Formula; Symmetry; Functional; Result
RaLaCuO2(BO3); P4bm; r2SCAN+U; "absolute value of the nuclear quadrupole coupling constant of boron 2.66 MHz; frequency of the uppermost B NQR line 1.33 MHz"
NiRh₂Pt₅; Fmmm; r2SCAN; B_0 243 GPa